Calculated properties

[r2SCAN + Landauer transport] P at the Σ17 (530)[001] symmetric tilt grain boundary in bcc Mo, interstitial, 3.46 solute atoms per nm² (remark: this method missed its lab check on pure metals' clean boundaries; the solute changed the boundary's structure; may not be converged): specific resistance added to the clean boundary's = 0.085 fΩ m², specific resistance = 0.946 fΩ m², mean electron reflection probability = 53.1 %, Landauer conductance per area = 0.5619 ×10¹⁵ S/m²
[r2SCAN + Landauer transport] Ru at the Σ5 (310)[001] symmetric tilt grain boundary in fcc Cu, solute in place of Cu, solute density per area 2.47 nm⁻² (remark: this method missed its lab check on pure metals' clean boundaries; what a magnetic solute adds depends strongly on the functional; the functionals differ on the solute's moment; may not be converged): specific resistance added to the clean boundary's = 0.24 fΩ m², specific resistance = 0.393 fΩ m², mean electron reflection probability = 31.0 %, Landauer conductance per area = 0.7889 ×10¹⁵ S/m²
[PBEsol + Landauer transport] B solute at the (10-12)[1-210] STGB in hcp Ru, at interstitial sites, 1.46 atoms nm⁻² of solute (remark: the same calculation in r2SCAN missed its lab check on pure metals' clean boundaries; may not be converged): specific resistance added to the clean boundary's = -0.016 fΩ m², specific resistance = 0.528 fΩ m², mean electron reflection probability = 47.8 %, Landauer conductance per area = 0.9048 ×10¹⁵ S/m²
[PBEsol + Landauer transport] Cu substituting for Al at the Σ3 (112)[1-10] symmetric tilt grain boundary in CsCl-type RuAl, 4.59 solute atoms per nm² (remark: the same calculation in r2SCAN missed its lab check on pure metals' clean boundaries; a lower, rearranged form isn't counted; may not be converged): specific resistance added to the clean boundary's = 0.306 fΩ m², specific resistance = 0.928 fΩ m², mean electron reflection probability = 55.9 %, Landauer conductance per area = 0.6026 ×10¹⁵ S/m²